formula  theory  Hirshfeld charge on the Zr in the first product [e]  C-H distance (new bond in the second product) [Å]  C-H Mayer bond order (new bond in the second product)  Hirshfeld charge on the C in the second product [e]
gas-phase reaction Zr(N(CH3)2)4 + CH3 → Zr(CH3NCH2)(N(CH3)2)3 + CH4  ωB97X-D3(BJ)  0.63  1.10  1.00  -0.17